{"formula": "Co", "sg": "Fm-3m, No. 225", "case": "unsupported 1.21-nm-thick nanosheet with (100) faces, made, 7-atomic-layer-thick film", "xc": "r2SCAN on rescaled PBEsol geometries", "largest local magnetic moment on any atom [μ_B]": 1.99, "minimum local magnetic moment (negative if antiparallel to the largest) [μ_B]": 1.84, "net total of the atom-resolved magnetic moments (7-atom cell) [μ_B]": 13.34}